Simulation summary

According to r²SCAN+rVV10, the reaction Si2H6(g) → SiH3* + SiH3* (dissociative adsorption; SiH3 goes to the Ge atom and SiH3 to the Si atom) at two bonded surface atoms (bare Si and bare Ge) on hydrogen-passivated silicon (110) surface outside the reaction site (surface cell area 1.25 nm²) has a Si-Ge internuclear distance across the new bond in the optimized product structure of 2.40 angstrom and a d_Si-Si (new bond, final state) of 2.36 angstrom.